According to r2SCAN meta-GGA, tetragonal Fe6AlSi (P4/mmm, tetragonal) has a relative change in magnetic moment per unit volumetric strain, (dM/M)/(dV/V) of 0.68 and a bulk modulus of 169 GPa.
At the r2SCAN meta-GGA level, Ni7Pt4 (P-1) shows a relative change in magnetic moment per unit volumetric strain, (dM/M)/(dV/V) of 0.85 and a bulk modulus of 213 GPa.
At the r2SCAN meta-GGA level, antiperovskite Mn3ZnN shows a relative change in magnetic moment per unit volumetric strain, (dM/M)/(dV/V) of 0.68 and a bulk modulus of 132 GPa.
According to r2SCAN+U, monoclinic Sr2CrMoO6 (P21/c, monoclinic) has a relative change in magnetic moment per unit volumetric strain, (dM/M)/(dV/V) of 0.42 and a bulk modulus of 178 GPa.
At the r2SCAN meta-GGA level, orthorhombic EuAgTiO4 (Pbcm, orthorhombic) shows a relative change in magnetic moment per unit volumetric strain, (dM/M)/(dV/V) of 0.07 and a bulk modulus of 111 GPa.
At the r2SCAN meta-GGA level, tetragonal ScCo4Ga3 (P4/mmm, tetragonal) shows a relative change in magnetic moment per unit volumetric strain, (dM/M)/(dV/V) of 3.04 and a bulk modulus of 149 GPa.
At the r2SCAN meta-GGA level, monoclinic Zr2Fe2GeSiC (Cm, monoclinic) shows a relative change in magnetic moment per unit volumetric strain, (dM/M)/(dV/V) of 1.10 and a bulk modulus of 160 GPa.
According to r2SCAN meta-GGA, tetragonal FeCo4Ga5 (P4/mmm, tetragonal) has a relative change in magnetic moment per unit volumetric strain, (dM/M)/(dV/V) of 2.62 and a bulk modulus of 161 GPa.
At the r2SCAN+rVV10 level, orthorhombic La4SnP2 (Cmcm, orthorhombic) shows a relative change in magnetic moment per unit volumetric strain, (dM/M)/(dV/V) of 0.72 and a bulk modulus of 59.5 GPa.
At the r2SCAN meta-GGA level, La5Ag4Sn (P4/mmm) shows a relative change in magnetic moment per unit volumetric strain, (dM/M)/(dV/V) of 0.13 and a bulk modulus of 54.1 GPa.
At the r2SCAN meta-GGA level, monoclinic Cu2InF6 (C2/m, monoclinic) shows a relative change in magnetic moment per unit volumetric strain, (dM/M)/(dV/V) of 0.12 and a bulk modulus of 69.6 GPa.
According to r2SCAN meta-GGA, antiperovskite Ce3AlC has a relative change in magnetic moment per unit volumetric strain, (dM/M)/(dV/V) of 1.68 and a bulk modulus of 58.3 GPa.
According to r2SCAN meta-GGA, orthorhombic Dy3Fe2Si3 (Cmcm, orthorhombic) (remark: 4f moments left out) has a relative change in magnetic moment per unit volumetric strain, (dM/M)/(dV/V) of 1.12 and a bulk modulus of 91.7 GPa.
At the r2SCAN meta-GGA level, rhombohedral ZrTi2Co9 (R-3m, rhombohedral) shows a relative change in magnetic moment per unit volumetric strain, (dM/M)/(dV/V) of 1.32 and a bulk modulus of 176 GPa.
According to r2SCAN meta-GGA, orthorhombic Sc6Mg5Zn (Cmmm, orthorhombic) has a relative change in magnetic moment per unit volumetric strain, (dM/M)/(dV/V) of 0.88 and a bulk modulus of 54.7 GPa.
At the r2SCAN meta-GGA level, hexagonal Sc2AuC (P63/mmc, hexagonal) shows a relative change in magnetic moment per unit volumetric strain, (dM/M)/(dV/V) of 3.64 and a bulk modulus of 111 GPa.